Computed values

Within rev-vdW-DF2, an ordered monolayer of the phosphonic acid C10H6F17O3P (R-PO(OH)2 → RPO3H* + ½ H2, R = 1H,1H,2H,2H-perfluorodecyl) on bare (111)-oriented nickel surface (areal density 3.21 nm⁻², 1-molecule supercell) (remark: not checked against measurements; uncertain by about 0.2 μB) is found to have an adsorbate-induced shift in the spin moment of the FM slab of 0.2 μB per molecule.
Within optB88-vdW on rev-vdW-DF2 geometries, an ordered monolayer of the phosphonic acid C7H9O3P (R-PO(OH)2 → RPO3H* + ½ H2, R = benzyl) on bare (0001)-oriented cobalt surface (areal density 3.17 nm⁻², 1-molecule supercell) (remark: not checked against measurements; uncertain by about 0.2 μB) is found to have an adsorbate-induced shift in the spin moment of the FM slab of 0.0 μB per molecule.